{"compound": "Hf(OtBu)4 adsorbed on W(110), with half a layer of O in threefold hollows (2×1)", "system": "molecular adsorbate, areal density 0.59 nm⁻²", "method": "r2SCAN+rVV10", "remark": "not checked against measurements; at best metastable, as a reacted form is lower in r2SCAN+rVV10", "adsorbate binding energy Eb (more negative = stronger binding) [eV]": -1.44}
{"compound": "wurtzite aluminium nitride", "space_group": "#186", "system": "Pd incorporated on the Al sublattice (Pd_Al), 1×10^20 uncharged defects per cm³, each with 3 unpaired electrons, mean over directions", "method": "PBEsol (partly with r2SCAN force constants) + T-matrix and Boltzmann transport", "remark": "the same calculation in r2SCAN missed its lab check; leaves out scattering by the defect's spin or reorientation", "drop in κ_lat at T = 300 K [%]": 61, "defect-induced thermal resistivity at 300 K [m K/kW]": 5.0}
{"compound": "RhSi", "space_group": "P213", "system": "free-standing 1.06 nm diameter [100] nanowire, 32 atoms per repeat, as Rh16Si16", "method": "PBEsol on rescaled r2SCAN geometries", "remark": "not checked against measurements", "formation energy per atom relative to the parent bulk crystal at 0 K [eV atom⁻¹]": 0.586, "excess energy per unit nominal surface area at 0 K [J/m^2]": 1.94}
{"compound": "H-precovered 4H-SiC(0001) surface with bilayer steps, bare only where the reaction needs open sites", "system": "reaction SiF4(g) → SiF3* + F* (dissociative adsorption) at two neighbouring atoms of a step's edge (bare C and bare C), 2.62 nm² supercell", "method": "transition-state theory on HSE06-D3(BJ)//r2SCAN+rVV10", "remark": "r2SCAN+rVV10 missed its lab check on barriers; a barrierless path may exist; a spin crossing wasn't calculated", "lg(r/s⁻¹) per free surface site, gas → TS, 1 Torr, 1100 °C": -2.5, "lg(r/s⁻¹) per free surface site, gas → TS, 1 Torr, 1350 °C": -1.6, "lg(r/s⁻¹) per free surface site, gas → TS, 1 Torr, 1600 °C": -1.0}
{"compound": "gaseous zirconium tetrabromide (ZrBr4)", "system": "Zr atom (bonded to 4 Br), isolated molecule", "method": "r2SCAN+rVV10", "interatomic distance between bonded Zr and Br atoms [angstrom]": 2.47}
{"compound": "CH3C(CH3)C(CH3)CH3(ads) on Ru(10-11)", "method": "optB88-vdW//rev-vdW-DF2", "remark": "the same calculation in rev-vdW-DF2 missed its lab check", "adsorption energy ΔE_ads (exothermic negative) [eV]": -1.47, "formation energy with CH4(g) and H2(g) as reference states [eV]": 2.99}
{"compound": "the gas-phase dissociation InMe2(Me-amd)⁻ (rearranged) → InMe2 + Me-amd⁻", "system": "Me-amd: N,N'-dimethylacetamidinato", "method": "ωB97M-V//ωB97X-D3(BJ)", "remark": "not checked against measurements; the ion is at best metastable", "energy of dissociation at 0 K [eV]": 1.59}
{"compound": "non-crystalline In–Ga–Zn oxide with [In]:[Ga]:[Zn] = 5:1:3", "system": "O atom (bonded to 2 In and 2 Zn; 2.82 Å from the defect) at an O vacancy holding one H (charge +1; as H on metal; the missing O was bonded to 3 In and 1 Ga; nearest metals Ga at 1.8 Å, In at 2.2 Å, In at 2.3 Å, In at 2.3 Å and In at 3.4 Å)", "method": "r2SCAN", "remark": "such values missed their lab check; a learned potential made the glass; the sign means little, as η is near 1", "nuclear quadrupole coupling constant C_Q of ¹⁷O [MHz]": 2.41, "quadrupolar asymmetry": 0.94}